Simulation summary

| compound | symmetry | case | method | remark | result | experiment |
|---|---|---|---|---|---|---|
| HgInPSe | R3m | (11-20) face, 12.6 Å film | DFT (PBEsol) | - | valence band maximum below the vacuum level 5.30 eV | - |
| ScPd14Ag | P4/mmm | neutral scandium on the palladium site (site 3 of 5), 32-atom cell | DFT (r2SCAN) | - | mean outward displacement of first-shell atoms from the defect site -0.003 angstrom; maximum host-atom displacement 0.012 angstrom | - |
| HgGe2S2 | R-3m | phosphorus on the sulfur site, 1 in 14 | PET-OMat-S+D3(BJ) (machine-learned potential) | - | substitutional energy 0.69 eV | - |
| NbI5 | P2_1/c | - | SOGGA | doubtful: it includes the strain energy of another functional's geometry | E_f -0.65 eV atom⁻¹ | NbI5 (phase not stated): formation enthalpy -268.6 kJ/mol (298 K) |
| Ba2MgAu4Ge3 | C222 | indium on the germanium site (5-fold site), 1 in 9 | DFT (PBEsol) | - | density of states N(E) averaged over approximately E_F ± 0.4 eV 0.448 states/eV per atom | - |
| Zr2TiPt2NiGe3 | Imm2 | - | TM | - | calculated E_g 0.64 eV | - |
| In2SeS | P63mc | sheet, 2 layers | r2SCAN+D3(BJ) | - | hole effective mass (harmonic mean over directions) 4.992 mₑ | - |
| Pb4GeTe5 | I4 | (100) face, 15.0 Å film | r2SCAN+rVV10 | - | valence band maximum below the vacuum level 4.85 eV | - |